DFT results

RPA@PBEsol gives NiPd2Si2 [P3m1] (remark: doubtful: it includes the strain energy of another functional's geometry) a formation energy of -0.07 eV atom⁻¹.

TM gives LaFe3O4 [Pm-3n] (on the lattice of LaAg3O4) a calculated Eg of 0.00 eV.